DFT results

[PBE+U] Cu₂Fe₁₂Mn₃Gd₂ (No. 166): ΔEf = 0.05 eV/atom
[DFT (LDA)] ordered K₀.₅Li₀.₅NbO₃ (No. 155) (remark: doubtful: it includes the strain energy of another functional's geometry): ΔEf = -2.92 eV/atom
[DFT-PBE] Sr2HfTiO6 (P4/m): ΔEf = -3.26 eV/atom
[PW91] ordered Na₀.₅Li₁.₅S (No. 227) (remark: doubtful: it includes the strain energy of another functional's geometry): ΔEf = -1.18 eV/atom
[DFT (LDA)] Sc₂Ge₂S₅ (No. 164): ΔEf = -1.30 eV/atom
[PET-OMat-S (machine-learned potential)] ordered CdS₀.₈Se₀.₂ (No. 119): ΔEf = -0.64 eV/atom
[MACE-MPA-0+D3(BJ) (machine-learned potential)] Sc₂Se₂Te (No. 160): ΔEf = -1.52 eV/atom
[DFT (LDA)] Ti₂ZrPb₃O₉ (No. 8): ΔEf = -2.67 eV/atom
[DFT-PBEsol] TiHf2NbSi4 (Pmmm): ΔEf = -0.51 eV/atom
[MACE-MPA-0+D3(BJ) (machine-learned potential)] ScGa2N3 (P3m1): ΔEf = -0.96 eV/atom
[PBE+U] V₂RbF₇ (No. 65): ΔEf = -3.19 eV/atom
[DFT-r2SCAN] HgCs₂Te (No. 225): ΔEf = -0.93 eV/atom
[MACE-MPA-0 (machine-learned potential)] CuCo₂Hf (No. 156): ΔEf = 0.27 eV/atom
[SCAN] Ni₃Co₃Mn₂ (No. 99) (remark: doubtful: it includes the strain energy of another functional's geometry): ΔEf = -0.10 eV/atom
[MACE-MPA-0 (machine-learned potential)] LaNiSi (I41md): ΔEf = -0.73 eV/atom
[DFT-PBE] NbWSrCsO₆ (No. 216): ΔEf = -2.37 eV/atom
[DFT (LDA)] BiTlTeSe (No. 12) (remark: doubtful: it includes the strain energy of another functional's geometry): ΔEf = -0.29 eV/atom
[MACE-MPA-0 (machine-learned potential)] Ga₂Sc₂SiO₈ (No. 12): ΔEf = -2.80 eV/atom
[DFT-PBE] P₂Te₂S, ultrathin sheet: ΔEf = 0.12 eV/atom
[DFT-r2SCAN] Hf₂AgInO₆ (No. 121): ΔEf = -2.66 eV/atom
[MACE-MPA-0 (machine-learned potential)] TiGa₂SrO₆ (No. 123): ΔEf = -2.02 eV/atom
[PET-OMat-S (machine-learned potential)] AlB₇N₈ (No. 44) (remark: doubtful: it includes the strain energy of another functional's geometry): ΔEf = -1.03 eV/atom
[DFT (LDA)] GeSiCSn (No. 156) (remark: doubtful: it includes the strain energy of another functional's geometry): ΔEf = 0.41 eV/atom
[DFT-PBEsol] ordered Mg₀.₂Hg₀.₂Zn₀.₆S (No. 160): ΔEf = -0.78 eV/atom